First-principles data

According to DFT-PBEsol, the (001) surface of IrPt8 [I4/mmm] (3.9 Å film) has an electronic DOS in a window of about ±0.2 eV centered on the Fermi energy of 1.434 states/eV per atom.
At the DFT-r2SCAN level, YPt5Ga2 [Fmmm] shows a computed band gap Eg of 0.00 eV.